Simulation summary

At the r2SCAN meta-GGA level, Ba<sub>2</sub>Fe<sub>2</sub>O<sub>5</sub> (space group P4/mmm, #123) (90° spiral spin structure) (remark: doubtful) shows a total energy with respect to the ferromagnetically initialised state of -100.3 meV per Fe atom.